Calculated properties

We ran HSE06 on Cs$_{3}$AgCa$_{2}$F$_{9}$ (C2/m) and found that its calculated band gap is 2.61 eV.

We ran r²SCAN on Rb$_{2}$MnMoN$_{4}$ (C2) and found that its V$_{zz}$ at the Mo nucleus is -1.51 ×10²¹ V/m², its (V$_{xx}$ − V$_{yy}$)/V$_{zz}$ at the Mo site is 0.87, its unsigned quadrupole coupling constant (QCC) of Mo is 0.801 MHz and its highest pure quadrupole resonance frequency of molybdenum is 0.217 MHz.

When LaCoCuAl$_{5}$ (Imm2) is calculated with r²SCAN, the V$_{zz}$ at the La nucleus is 12.8 ×10²¹ V/m², the (V$_{xx}$ − V$_{yy}$)/V$_{zz}$ at the La site is 0.03, the unsigned quadrupole coupling constant (QCC) of La is 64.0 MHz, the highest pure quadrupole resonance frequency of lanthanum is 13.7 MHz, the V$_{zz}$ at the Co nucleus is 2.01 ×10²¹ V/m² and the (V$_{xx}$ − V$_{yy}$)/V$_{zz}$ at the Co site is 0.68.

We ran r²SCAN on Na$_{3}$Sc$_{2}$NpS$_{6}$ (C2/m) and found that its heat of formation is -1.97 eV per atom.

We ran r²SCAN+U on RbFeSi$_{3}$O$_{8}$ feldspar (P-1) and found that its net magnetization is 0.00 μB per atom.

When NiPt (Cm) is calculated with r²SCAN, the elastic constant C$_{46}$ is -22.2 GPa.

When α-Ce$_{2}$S$_{3}$ is calculated with r²SCAN, the mean Bader basin volume V$_{Bader}$ of Ce is 19.9 Å³ and the mean Bader basin volume V$_{Bader}$ of S is 27.2 Å³.

When C$_{16}$H$_{16}$BrF$_{3}$O$_{2}$ (P2$_{1}$) is calculated with r²SCAN+rVV10, the energy above the hull (EAH) is 193 meV/atom, the atomisation energy per atom is 4.83 eV per atom and the ρ is 1.75 g/cm^3.